Calculations on SrPd2Al (Pmmn) with PET-MAD-S 1.6 (machine-learned potential) yield a min. optical phonon freq. at Γ (imag. as negative) of 71.36 cm-1.